Computed values

Task: estimate the HSE06+D3 result for C18H10Cl2Bi2 [P21/c].
Answer: calculated lowest direct band-gap energy E_dir 3.473 eV

Q: What does GLLB-SC give for Pb₃Te₂Br₂ [C2/m] ((001)-plane biaxial strain: -1.5%)?
A: The calculated lowest direct band-gap energy E_dir is 2.082 eV.

Q: What does N12-SX give for NaSeO₄ [P1̄]?
A: The calculated lowest direct band-gap energy E_dir is 5.300 eV.

Q: What does HSE06+D3(BJ) give for HfSn₂Se₃S₃ [R3]?
A: The calculated lowest direct band-gap energy E_dir is 1.569 eV.

Q: What does GW (G0W0@HSE06) give for C₁₂H₂₄N₂Te₂ [P1̄]?
A: The calculated lowest direct band-gap energy E_dir is 3.324 eV.

Q: What does r2SCAN give for Zn3CdHgSeTe4 [Pm] (-3% uniaxial strain along [010])?
A: The calculated lowest direct band-gap energy E_dir is 0.207 eV.

Q: What does HSE06@PBE give for ordered GaP₀.₆As₀.₄ [C2] ((010)-plane biaxial strain: -3%)?
A: The calculated lowest direct band-gap energy E_dir is 2.273 eV.
Experimentally, GaP0.6As0.4 (alloy, F-43m) has a smallest direct gap of 2.16 eV (polycrystal, 1e+17 carriers per cm³, 300 K, electroreflectance).

Task: estimate the LAK result for Cd₃HgZn₆S₁₀ (cadmium mercury zinc sulfide) [Pm].
Answer: calculated lowest direct band-gap energy E_dir 1.907 eV